compound & space group & system & functional & remark & result & experimental value \\
\hline
tetragonal AuAgIn & I4mm & (1 1 0) surface plane, thickness t = 11.2 Å & OFR2 & doubtful: it includes the strain energy of another functional's geometry & E_surf 0.6 J/m^2 & - \\
orthorhombic CeIrSb & Pnma & (0 1 0) surface plane, thickness t = 9.1 Å & vdW-DF-cx & doubtful: it includes the strain energy of another functional's geometry & E_surf 1.4 J/m^2 & - \\
hexagonal Mg2RhSi & P6_3/mmc & (10-10) surface plane, thickness t = 3.6 Å & HSE & doubtful: it includes the strain energy of another functional's geometry & E_surf 1.4 J/m^2 & - \\
cubic Ba2TiRuO6 & Fm-3m & - & r²SCAN & - & theoretical density 6.755 g/cm3; mean nearest-neighbour (NN) spacing 2.157 Å; unit-cell edge length a 7.994 Å; mean bond length at the Ba site for 12-fold coordination 2.826 Å & - \\
Al4Se3S3 & Cm & - & r2SCAN+rVV10 & - & hole effective mass (harmonic mean over directions) 0.820 m0; mixing energy relative to Al2S3 and Al2Se3 in the Cmc21 structure 14.34 meV per atom & - \\
tetragonal BaCdBiF & P4/nmm & (1 0 0) surface plane, thickness t = 4.6 Å & r²SCAN & - & E_surf 0.5 J/m^2 & - \\
MnRhTe & F-43m & - & GGA-PBEsol & - & total magnetic moment per atom 1.3 μB per atom & - \\
AgP2VS6 & - & neutral sulfur vacancy (site 1 of 3) in a sheet, 20-atom supercell & GGA-PBEsol & not the ground state & work function Φ 5.4 eV & - \\
tetragonal MgLa2CBi & P4/mmm & neutral carbon on the bismuth site, 40-atom supercell & AM05 & doubtful & DOS within ~0.4 eV of E_F 0.441 states/eV per atom & - \\
orthorhombic mercury selenide (HgSe) & Pmmn & (1 0 0) surface plane, thickness t = 6.5 Å & HISS+SOC & - & calculated bandgap energy 1.7 eV & bulk HgSe (F-43m): band gap 0.0 eV (zero-gap material) \\
hexagonal La3IrPd2Sn3 & P-62m & - & r²SCAN & - & formation energy per atom -1.0 eV/atom & - \\
cubic hafnium(IV) nitride & I-43d & chromium-on-hafnium substitution, site fraction 1/12 & TM & doubtful: it includes the strain energy of another functional's geometry & energy of substitution 4.6 eV & - \\